Simulation summary

According to DFT (r2SCAN), Sr2Al [#139] has a formation energy of -0.1 eV/atom.
At the DFT (r2SCAN) level, Fe2CoSnC [#65] shows a formation energy of 0.2 eV/atom.